Computed values

Ca4H6BrCl (#12), biaxial ε∥ = -0.75%, (010) plane by HSE06 -> theoretical bandgap energy 2.59 eV
WFe3Si2 (#123), [100] axis strained by +1.5%, remaining dimensions unchanged by r2SCAN -> theoretical bandgap energy 0.00 eV